Calculated properties

| compound | space group | method | result |
|---|---|---|---|
| Hf15MoGe16 | Cm | r²SCAN | density 11.35 g/cm³; energy above competing phases 54 meV/atom; cohesive energy 5.72 eV/atom; states at Fermi level 0.31 per eV per atom |
| Sc2ON | Fd-3m | r²SCAN | energy of formation -2.77 eV/atom |